First-principles data

* isolated system of one neutral carbon atom and one neutral indium atom, lowest electronic state found, relative to the separate atoms: scalar-relativistic Hartree-Fock (remark: not checked against measurements) E_int at R = 0.15 Å 9684.2 eV, E_int at R = 0.2 Å 5685.5 eV, E_int at R = 0.25 Å 3559.9 eV, E_int at R = 0.3 Å 2332.8 eV, E_int at R = 0.35 Å 1600.7 eV, E_int at R = 0.4 Å 1146.2 eV
* a-InGaZnO4, O atom (bonded to 2 In and 2 Zn; 3.33 Å from the defect) at an O vacancy (charge +2; the missing O was bonded to 1 In, 1 Ga and 1 Zn; nearest metals Zn at 2.0 Å, Ga at 2.3 Å, In at 2.5 Å, Ga at 3.1 Å and Ga at 3.3 Å): HSE06 on r2SCAN geometries (remark: such values missed their lab check; a learned potential made the glass; the sign means little, as η is near 1) ¹⁷O quadrupolar coupling constant C_Q -1.87 MHz
* elementary step CH2CNCH* + * → CH2CNC* + H* on RuAl(100) with Al termination: harmonic transition-state theory on optB88-vdW//rev-vdW-DF2 (remark: the same calculation in rev-vdW-DF2 missed its lab check on barriers; the program warned about an electronic state; the barrier may be far too high, as the path may not begin at the reactant's lowest pose) base-10 logarithm of the forward reaction rate constant in s⁻¹ at 200 °C 0.3, base-10 logarithm of the forward reaction rate constant in s⁻¹ at 300 °C 2.7, base-10 logarithm of the forward reaction rate constant in s⁻¹ at 400 °C 4.4, common logarithm of the rate constant of the back reaction in s⁻¹ per site, at 300 °C and unit coverages 7.5
* bare molybdenum(110) versus amorphous SiO2, OH coverage 4.1 nm⁻², initial uptake of tetrakis(dimethylamido)molybdenum with no inhibitor, precursor at 10 Pa: transition-state theory on r2SCAN+rVV10 (no better than guessing on published processes) (remark: this method missed its lab check on sticking probabilities; first steps on ideal surfaces, not a film's selectivity; one patch of a glass that a learned potential made; the slab has a lower form; this approach missed its lab check on selectivity; uptake on Mo(110) may be too high; uptake on SiO2 may be too high) log10 of the ratio of the uptake rate on Mo(110) to that on SiO2 at 150 °C 0.0, log10 of the ratio of the uptake rate on Mo(110) to that on SiO2 at 250 °C 0.0, log10 of the ratio of the uptake rate on Mo(110) to that on SiO2 at 350 °C 0.0